Task: estimate the DFT-PBEsol result for BeZnTe<sub>2</sub> (P-4m2).
Answer: lattice constant a 4.119 Å, lattice constant c 5.879 Å, density 5.487 g/cm³, mean distance to the nearest neighbour 2.496 Å, shortest distance from Be to its first shell of neighbours 2.460 Å and longest distance from Be to its first shell of neighbours 2.460 Å

Q: What does DFT (r2SCAN) give for InAlSb<sub>2</sub> (R3m) ((0001)-plane biaxial strain: -1%)?
A: The lattice constant a is 4.456 Å, the lattice constant c is 22.19 Å, the density is 5.030 g/cm³, the mean distance to the nearest neighbour is 2.706 Å, the shortest distance from Al to its first shell of neighbours is 2.668 Å and the longest distance from Al to its first shell of neighbours is 2.707 Å.

Task: estimate the DFT-PBEsol result for Co2FeSi (Fm-3m) (+1.5% uniaxial strain along [111]).
Answer: lattice constant a 5.560 Å, density 7.802 g/cm³, mean distance to the nearest neighbour 2.397 Å, shortest distance from Fe to its first shell of neighbours 2.399 Å, longest distance from Fe to its first shell of neighbours 2.433 Å and mean transverse strain -0.352 %
Measurements on unstrained Co2FeSi (Fm-3m) find a = 5.64 Å (298 K).

Q: What does DFT (r2SCAN) give for V<sub>7</sub>Mo<sub>2</sub> (C2/m) (external pressure of 4 GPa)?
A: The lattice constant a is 9.455 Å, the lattice constant b is 3.010 Å, the lattice constant c is 9.017 Å, the density is 7.469 g/cm³, the mean distance to the nearest neighbour is 2.575 Å and the shortest distance from V to its first shell of neighbours is 2.564 Å.

Q: What does DFT (r2SCAN) give for In4GaAsSb4 (Imm2) (+1.6% biaxial strain in the (001) plane)?
A: The lattice constant a is 4.597 Å, the lattice constant b is 4.597 Å, the lattice constant c is 31.29 Å, the density is 5.480 g/cm³, the mean distance to the nearest neighbour is 2.757 Å and the shortest distance from As to its first shell of neighbours is 2.706 Å.

Task: estimate the DFT (r2SCAN) result for KBaI<sub>2</sub>Br (Pmmm) (at 1.5 GPa, starting from Pmmm).
Answer: lattice constant a 4.528 Å, lattice constant b 5.953 Å, lattice constant c 8.717 Å, density 3.606 g/cm³, mean distance to the nearest neighbour 3.379 Å and shortest distance from Ba to another atom 2.976 Å

Q: What does DFT (r2SCAN) give for In4P2BiSb (Pmm2) (-1% uniaxial strain along [100])?
A: The lattice constant a is 4.380 Å, the lattice constant b is 8.871 Å, the lattice constant c is 6.339 Å, the density is 5.743 g/cm³, the mean distance to the nearest neighbour is 2.665 Å and the shortest distance from Bi to its first shell of neighbours is 2.852 Å.

Q: What does DFT-PBEsol give for Fe<sub>3</sub>Co<sub>2</sub> (P-3m1) ((0001)-plane biaxial strain: -3%)?
A: The lattice constant a is 3.741 Å, the lattice constant c is 4.877 Å, the density is 8.019 g/cm³, the mean distance to the nearest neighbour is 2.319 Å, the shortest distance from Fe to its first shell of neighbours is 2.296 Å and the longest distance from Fe to its first shell of neighbours is 2.777 Å.